Computed values

Compound & Symmetry & System & Theory & Remark & Result \\
\hline
AgBr₆Ca₂Li & R3, No. 146 & at the lattice parameters of LiCa₂AgCl₆ & HSE & - & calculated bandgap energy 5.01 eV \\
Ba₂MoNZn & P4/mmm, No. 123 & - & r²SCAN & doubtful & V/N 27.4 A^3/atom \\
FeO₆OsSr & P312, No. 149 & - & GGA-PBEsol & doubtful & bulk modulus B0 108 GPa \\
VMo5Ge2 & P-4m2 & - & r²SCAN & - & intrinsic resistivity at 300 K 21.8 micro-ohm cm \\
ordered Mg₀.₂Zn₀.₈S₀.₂Se₀.₈ & I-4m2, No. 119 & - & PET-OMAD-S+D3(BJ) (machine-learned potential) & - & E_f -0.76 eV atom⁻¹ \\
AsB₅N₃P & Imm2, No. 44 & - & r²SCAN & without LO-TO splitting & ω_max(Γ) 1038 cm-1 \\
SiSn & Pmma & at 2 GPa & GFN1-xTB (tight binding) & - & V/N 26.2 A^3/atom \\
HfTe & P-6m2, No. 187 & - & PET-OMAD-S (machine-learned potential) & - & V/N 22.7 A^3/atom \\